DFT results

acid hydrolysis of the Si–N bond in the SiBN cluster model Si(OH)3-NHBH2 by aqueous H3O⁺, 3 further explicit waters, etchant at 1 mol/L, associative path / DLPNO-CCSD(T)/CBS//B3LYP-D4 plus ωB97M-V/SMD solvation (remark: this method missed its lab check; probably too high, as the hydronium must stay beside the bond; ωB97M-V's Si-N barriers are far below those from measured etch rates) / ΔG‡ at 25 °C (maximum rise in G from the reactants or any prior minimum): 90.4 kJ/mol / log10 of the per-bond transition state theory rate in s⁻¹ at 25 °C in 1 M etchant: -3.1
H2(ads) → 2 H(ads) on mixed-terminated (Co/Si) CoSi2(110) / rev-vdW-DF2 / d(H–H) at the saddle point for the bond being cleaved: 1.38 Å / transition-state imaginary-mode wavenumber with immobile slab atoms, sign dropped: 790 cm-1 / total net Bader charge of the adsorbed species in the TS geometry: -0.19 e / ZPE(TS) − ZPE(reactant state): -0.10 eV
the gas-phase reaction SiH3(NEt2) + HF → SiH3F + HNEt2 / r2SCAN-D4//PBE0-D3(BJ) (remark: not checked against measurements) / ΔrH(298 K): -87.3 kJ/mol
anatase polymorph of TiO2 with 1 O-site vacancy and substitution of 2 Ti by Lu per 8 formula units, lowest arrangement found, stress-free, space group P1, the ideal anatase cell's axes a ≤ b / r2SCAN+rVV10 (remark: not checked against measurements; the anatase cell is probably only metastable; the anatase cell is partly reconstructed; an anion lies between two sites, so this means little; includes local shifts around the defects) / avg. Ti polar shift ∥ a: 0.052 Å / b component of the average Ti polar displacement: 0.002 Å / site-averaged Ti polar displacement δ_c: 0.049 Å / ionic polarisation using formal charges: 13.9 μC cm⁻²